| Crystal | Space group | Method | Remark | Result | lab value |
|---|---|---|---|---|---|
| Ca2MgSb2 | Cmc21 | r²SCAN+rVV10 | - | highest phonon frequency ω_max 298 cm⁻¹; zone-center wavenumber ν_LO of the highest longitudinal mode 290 cm⁻¹; mean phonon frequency 147 cm⁻¹; Debye temp. (from avg. phonon frequency) 281 K; largest phonon band gap 14 cm⁻¹; E_ZPE 27.3 meV per atom | - |
| Sr2Sb2O5 | Pnma | r2SCAN | - | highest phonon frequency ω_max 732 cm⁻¹; zone-center wavenumber ν_LO of the highest longitudinal mode 732 cm⁻¹; mean phonon frequency 279 cm⁻¹; Debye temp. (from avg. phonon frequency) 535 K; largest phonon band gap 152 cm⁻¹; E_ZPE 51.9 meV per atom | - |
| HP-KB3O5 | - | r2SCAN | - | highest phonon frequency ω_max 1470 cm⁻¹; zone-center wavenumber ν_LO of the highest longitudinal mode 1464 cm⁻¹; mean phonon frequency 634 cm⁻¹; Debye temp. (from avg. phonon frequency) 1216 K; largest phonon band gap 74 cm⁻¹; E_ZPE 117.9 meV per atom | - |
| ZnSnAs2 | P-4m2 | r²SCAN+rVV10 | may be too low, without LO-TO splitting | highest phonon frequency ω_max 253 cm⁻¹ | - |
| Mn2GeO4 | Pbam | r²SCAN+U | - | highest phonon frequency ω_max 678 cm⁻¹; mean phonon frequency 351 cm⁻¹; Debye temp. (from avg. phonon frequency) 673 K; largest phonon band gap 0 cm⁻¹; E_ZPE 65.2 meV per atom; specific heat capacity at constant volume c_V (T = 298 K) 0.549 kJ/(kg K) | - |
| BaZr2F10 | C2/c | r2SCAN | - | highest phonon frequency ω_max 638 cm⁻¹; zone-center wavenumber ν_LO of the highest longitudinal mode 638 cm⁻¹; mean phonon frequency 267 cm⁻¹; Debye temp. (from avg. phonon frequency) 513 K; largest phonon band gap 16 cm⁻¹; E_ZPE 49.7 meV per atom | - |
| Mg6FeO8 | Fm-3m | r²SCAN+U | - | highest phonon frequency ω_max 693 cm⁻¹; zone-center wavenumber ν_LO of the highest longitudinal mode 692 cm⁻¹; mean phonon frequency 410 cm⁻¹; Debye temp. (from avg. phonon frequency) 786 K; largest phonon band gap 0 cm⁻¹; E_ZPE 76.2 meV per atom | - |
| olivine-type Ca2GeS4 | - | r²SCAN+rVV10 | - | highest phonon frequency ω_max 439 cm⁻¹; zone-center wavenumber ν_LO of the highest longitudinal mode 439 cm⁻¹; mean phonon frequency 215 cm⁻¹; Debye temp. (from avg. phonon frequency) 413 K; largest phonon band gap 51 cm⁻¹; E_ZPE 40.1 meV per atom | - |
| CuMgO2 | Cmme | r2SCAN | - | highest phonon frequency ω_max 577 cm⁻¹; zone-center wavenumber ν_LO of the highest longitudinal mode 577 cm⁻¹; mean phonon frequency 340 cm⁻¹; Debye temp. (from avg. phonon frequency) 652 K; largest phonon band gap 0 cm⁻¹; E_ZPE 63.3 meV per atom | - |
| W3MoSe6S2 | P3m1 | r²SCAN+rVV10 | - | highest phonon frequency ω_max 423 cm⁻¹; mean phonon frequency 216 cm⁻¹; Debye temp. (from avg. phonon frequency) 415 K; largest phonon band gap 0 cm⁻¹; E_ZPE 40.2 meV per atom; specific heat capacity at constant volume c_V (T = 298 K) 0.228 kJ/(kg K) | - |
| rock-salt RbI | Fm-3m | r²SCAN+rVV10 | - | highest phonon frequency ω_max 107 cm⁻¹; zone-center wavenumber ν_LO of the highest longitudinal mode 107 cm⁻¹; mean phonon frequency 62 cm⁻¹; Debye temp. (from avg. phonon frequency) 118 K; largest phonon band gap 0 cm⁻¹; E_ZPE 11.5 meV per atom | zone-centre LO phonon = 104 cm⁻¹ (rock salt), Debye temperature = 103 K (0 K) |
| Mg2ZnO3 | P-3m1 | r2SCAN | - | highest phonon frequency ω_max 689 cm⁻¹; zone-center wavenumber ν_LO of the highest longitudinal mode 689 cm⁻¹; mean phonon frequency 357 cm⁻¹; Debye temp. (from avg. phonon frequency) 685 K; largest phonon band gap 0 cm⁻¹; E_ZPE 66.4 meV per atom | - |
| CuCrHfS4 | Cm | r2SCAN | - | highest phonon frequency ω_max 397 cm⁻¹; zone-center wavenumber ν_LO of the highest longitudinal mode 392 cm⁻¹; mean phonon frequency 215 cm⁻¹; Debye temp. (from avg. phonon frequency) 413 K; largest phonon band gap 0 cm⁻¹; E_ZPE 40.0 meV per atom | - |
| CsSmZnTe3 | Cmcm | r²SCAN+rVV10 | - | highest phonon frequency ω_max 194 cm⁻¹; zone-center wavenumber ν_LO of the highest longitudinal mode 194 cm⁻¹; mean phonon frequency 95 cm⁻¹; Debye temp. (from avg. phonon frequency) 181 K; largest phonon band gap 0 cm⁻¹; E_ZPE 17.6 meV per atom | - |
| MgAs2O4 | P42/mbc | r2SCAN | - | highest phonon frequency ω_max 853 cm⁻¹; mean phonon frequency 368 cm⁻¹; Debye temp. (from avg. phonon frequency) 706 K; largest phonon band gap 56 cm⁻¹; E_ZPE 68.4 meV per atom; specific heat capacity at constant volume c_V (T = 298 K) 0.553 kJ/(kg K) | - |
| SbAsTe3 | Pnma | r²SCAN+rVV10 | - | highest phonon frequency ω_max 197 cm⁻¹; mean phonon frequency 99 cm⁻¹; Debye temp. (from avg. phonon frequency) 190 K; largest phonon band gap 0 cm⁻¹; E_ZPE 18.5 meV per atom; specific heat capacity at constant volume c_V (T = 298 K) 0.210 kJ/(kg K) | - |
| Sc2AlMoO6 | R3 | r²SCAN+U | - | highest phonon frequency ω_max 727 cm⁻¹; zone-center wavenumber ν_LO of the highest longitudinal mode 727 cm⁻¹; mean phonon frequency 393 cm⁻¹; Debye temp. (from avg. phonon frequency) 753 K; largest phonon band gap 12 cm⁻¹; E_ZPE 73.0 meV per atom | - |
| MgCdS2 | P3m1 | r2SCAN | - | highest phonon frequency ω_max 389 cm⁻¹; zone-center wavenumber ν_LO of the highest longitudinal mode 389 cm⁻¹; mean phonon frequency 209 cm⁻¹; Debye temp. (from avg. phonon frequency) 401 K; largest phonon band gap 12 cm⁻¹; E_ZPE 38.9 meV per atom | - |
| Mg3Ti2Al18 | Fd-3m | r2SCAN | - | highest phonon frequency ω_max 448 cm⁻¹; mean phonon frequency 233 cm⁻¹; Debye temp. (from avg. phonon frequency) 447 K; largest phonon band gap 0 cm⁻¹; E_ZPE 43.4 meV per atom; specific heat capacity at constant volume c_V (T = 298 K) 0.782 kJ/(kg K) | - |
| Al2SiTe | I-42d | r²SCAN+rVV10 | - | highest phonon frequency ω_max 489 cm⁻¹; zone-center wavenumber ν_LO of the highest longitudinal mode 489 cm⁻¹; mean phonon frequency 234 cm⁻¹; Debye temp. (from avg. phonon frequency) 449 K; largest phonon band gap 11 cm⁻¹; E_ZPE 43.6 meV per atom | - |
| BaTiF5 | C2/c | r²SCAN+U | - | highest phonon frequency ω_max 672 cm⁻¹; zone-center wavenumber ν_LO of the highest longitudinal mode 672 cm⁻¹; mean phonon frequency 238 cm⁻¹; Debye temp. (from avg. phonon frequency) 456 K; largest phonon band gap 8 cm⁻¹; E_ZPE 44.2 meV per atom | - |
| YAB (YAl3(BO3)4) | R32 | r2SCAN | - | highest phonon frequency ω_max 1467 cm⁻¹; zone-center wavenumber ν_LO of the highest longitudinal mode 1467 cm⁻¹; mean phonon frequency 587 cm⁻¹; Debye temp. (from avg. phonon frequency) 1125 K; largest phonon band gap 198 cm⁻¹; E_ZPE 109.1 meV per atom | Debye temperature = 820 K (calorimetric, approximate, from specific heat at 1.5-25 K) |
| C5H9NO2PbS | P21 | r²SCAN+rVV10 | - | highest phonon frequency ω_max 3357 cm⁻¹; zone-center wavenumber ν_LO of the highest longitudinal mode 3357 cm⁻¹; mean phonon frequency 1119 cm⁻¹; Debye temp. (from avg. phonon frequency) 2147 K; largest phonon band gap 1322 cm⁻¹; E_ZPE 208.1 meV per atom | - |
| Ag2SnTe2Se | Cmc21 | r²SCAN+rVV10 | may be too low, without LO-TO splitting | highest phonon frequency ω_max 208 cm⁻¹ | - |
| Ag4FeF8 | C2/m | r²SCAN+U | has imaginary modes; may be too low, without LO-TO splitting | highest phonon frequency ω_max 486 cm⁻¹ | - |
| MoO2 | Fm-3m | r²SCAN+U | - | highest phonon frequency ω_max 697 cm⁻¹; zone-center wavenumber ν_LO of the highest longitudinal mode 633 cm⁻¹; mean phonon frequency 424 cm⁻¹; Debye temp. (from avg. phonon frequency) 814 K; largest phonon band gap 0 cm⁻¹; E_ZPE 78.9 meV per atom | - |
| Heusler Ru2TiSn | Fm-3m | r2SCAN | may be too low, without LO-TO splitting | highest phonon frequency ω_max 325 cm⁻¹ | - |
| Sr4As2O | I4/mmm | r²SCAN+rVV10 | - | highest phonon frequency ω_max 459 cm⁻¹; zone-center wavenumber ν_LO of the highest longitudinal mode 404 cm⁻¹; mean phonon frequency 142 cm⁻¹; Debye temp. (from avg. phonon frequency) 273 K; largest phonon band gap 115 cm⁻¹; E_ZPE 26.5 meV per atom | - |
| Ga8As7P | F-43m | r2SCAN | - | highest phonon frequency ω_max 349 cm⁻¹; zone-center wavenumber ν_LO of the highest longitudinal mode 344 cm⁻¹; mean phonon frequency 190 cm⁻¹; Debye temp. (from avg. phonon frequency) 364 K; largest phonon band gap 54 cm⁻¹; E_ZPE 35.3 meV per atom | - |
| TlYVCl6 | P-31c | r²SCAN+U+rVV10 | - | highest phonon frequency ω_max 317 cm⁻¹ | - |
| Ca3Ga2P4 | C2/c | r2SCAN | - | highest phonon frequency ω_max 386 cm⁻¹; zone-center wavenumber ν_LO of the highest longitudinal mode 386 cm⁻¹; mean phonon frequency 204 cm⁻¹; Debye temp. (from avg. phonon frequency) 391 K; largest phonon band gap 0 cm⁻¹; E_ZPE 37.9 meV per atom | - |
| BaSr2MgSi2O8 | P-3m1 | r2SCAN | - | highest phonon frequency ω_max 1078 cm⁻¹; zone-center wavenumber ν_LO of the highest longitudinal mode 1078 cm⁻¹; mean phonon frequency 390 cm⁻¹; Debye temp. (from avg. phonon frequency) 749 K; largest phonon band gap 300 cm⁻¹; E_ZPE 72.6 meV per atom | - |